{"compound": "Mg2Al2Se3Te2", "space_group": "P-3m1", "system": "neutral Mg antisite on the Al site, 63-atom cell, μi = μi(pure element)", "method": "r2SCAN+D3(BJ)", "defect formation enthalpy ΔHf [eV]": 0.46}
{"compound": "barium iridium copper oxide Ba2IrCuO6", "space_group": "Fm-3m", "method": "vdW-DF2", "average DOS within approximately ±0.4 eV of the Fermi level [states/eV per atom]": 0.977, "largest local magnetic moment (spin contribution) [μB]": 0.002}
{"compound": "IrNi4 intermetallic", "space_group": "I4/m", "system": "(101) face, 9.0 Å thick film", "method": "HSE", "remark": "doubtful: it includes the strain energy of another functional's geometry", "surface energy [J m⁻²]": 1.66}
{"compound": "V2MnPd6 intermetallic", "space_group": "C2/m", "system": "(001) face, 7.7 Å thick film", "method": "LDA (VWN)", "remark": "doubtful: it includes the strain energy of another functional's geometry", "surface energy [J m⁻²]": 2.39}
{"compound": "bismuth selenide Bi3Se4", "space_group": "R-3m", "system": "two-dimensional (2D) nanosheet, number of layers: 1", "method": "r2SCAN+rVV10", "remark": "doubtful", "workfunction [eV]": 4.64}
{"compound": "Mo2SSe2Te", "system": "two-dimensional (2D) nanosheet", "method": "GGA-PBEsol", "remark": "doubtful", "ionization potential [eV]": 4.97}
{"compound": "CoCu2", "space_group": "P-6m2", "method": "EAM (force field)", "elastic stiffness c44 [GPa]": 41.14, "Poisson's ratio νH in the Hill approximation": 0.325, "polycrystalline longitudinal sound velocity [km s⁻¹]": 4.902, "aggregate shear-wave velocity VS [km s⁻¹]": 2.495, "Debye characteristic temperature from elastic data [K]": 367.0}
{"compound": "B2NP", "space_group": "P-4m2", "system": "neutral B antisite on the P site, calculated in a cell of 64 atoms", "method": "HSE", "remark": "doubtful: the k-points may have missed a band edge, or a crossing of bands", "theoretical largest eigenvalue gap in the neighborhood of the Fermi level [eV]": 0.711, "theoretical E_LUMO − E_HOMO [eV]": 0.711}
{"compound": "lanthanum bismuth sulfide La3BiS2", "space_group": "P-3m1", "system": "(11-20) face, 4.3 Å thick film", "method": "PET-OMAD-S (machine-learned potential)", "surface energy [J m⁻²]": 0.72}
{"compound": "hexagonal Sb2Te", "space_group": "P-3m1", "system": "Sc substituting for Sb (site 1 of 3), 1 in 24", "method": "HSE06+D3(BJ)", "remark": "doubtful", "average DOS within approximately ±0.4 eV of the Fermi level [states/eV per atom]": 0.181}
{"compound": "magnesium aluminum boride MgAlB4", "space_group": "P6/mmm", "system": "(11-20) face, 6.1 Å thick film", "method": "PET-OMat-S (machine-learned potential)", "surface energy [J m⁻²]": 2.35}
{"compound": "calcium copper phosphide CaCu2P2", "space_group": "I4/mmm", "system": "neutral Cu-site vacancy, calculated in a cell of 25 atoms", "method": "r²SCAN", "average outward displacement of the defect's nearest neighbors [angstrom]": -0.018, "max. displacement of host atoms [angstrom]": 0.072}
{"compound": "barium strontium magnesium arsenide BaSrMgAs2", "space_group": "Cmc2_1", "system": "(010) face, 17.3 Å thick film", "method": "HSE", "electron affinity [eV]": 1.58}
{"compound": "platinum telluride PtTe", "space_group": "P4_2/mmc", "method": "r²SCAN", "average DOS within approximately ±0.2 eV of the Fermi level [states/eV per atom]": 0.090}
{"compound": "hafnium zirconium niobium nitride Hf2ZrNbN4", "space_group": "I-4m2", "system": "(100) face, 9.0 Å thick film", "method": "HSE", "average DOS within approximately ±0.2 eV of the Fermi level [states/eV per atom]": 0.236}
{"compound": "stannite Cu2CdSiTe4", "space_group": "I-42m", "system": "Ge substitutional on Cd, on 1 of 4 sublattice sites", "method": "r²SCAN", "cell length a [angstrom]": 6.177, "cell parameter along the c axis [angstrom]": 11.80, "mean dopant-site bond length (CN = 4) [angstrom]": 2.892, "ΔV/V (per-atom volumes) [%]": 0.463}
{"compound": "scandium aluminum nitride ScAlN2", "space_group": "P-4m2", "method": "DFT-LDA", "mean atomic volume [Å³ per atom]": 12.0}
{"compound": "HBiSe2O6", "space_group": "Cmc2_1", "method": "LC-ωPBE", "theoretical largest eigenvalue gap in the neighborhood of the Fermi level [eV]": 10.04, "theoretical E_LUMO − E_HOMO [eV]": 10.04}
{"compound": "KAsF6 (11-20) surface", "space_group": "R-3m", "system": "15.0 Å thick film", "method": "GGA-PBEsol", "surface energy [J m⁻²]": 0.07}
{"compound": "In2Al3P3As2 (010) surface", "space_group": "Imm2", "system": "8.1 Å thick film", "method": "r²SCAN", "ionization potential [eV]": 5.36}
{"compound": "titanium tantalum selenide TiTa2Se4", "space_group": "C2/m", "method": "HISS", "average DOS within approximately ±0.2 eV of the Fermi level [states/eV per atom]": 0.232, "spin polarization around the Fermi energy [%]": 46.46, "largest local magnetic moment (spin contribution) [μB]": 1.496}
{"compound": "MgBi2O6", "space_group": "P42/mnm", "system": "(001) surface, 9.8 Å film", "measured": "bulk MgBi2O6 (P42/mnm): optical gap 1.8 eV (diffuse reflectance)", "method": "HISS+SOC", "theoretical minimum direct band gap [eV]": 2.845}
{"compound": "Hf2RuSi2", "space_group": "P4/mbm", "system": "(100) surface, 9.4 Å film", "method": "HSE12s", "theoretical Eg [eV]": 0.00}
{"compound": "Y4CuZn2Ga intermetallic", "space_group": "R-3m", "system": "Mg substitutional on Zn, on 1 of 8 sublattice sites", "method": "r²SCAN", "average DOS within approximately ±0.4 eV of the Fermi level [states/eV per atom]": 0.739}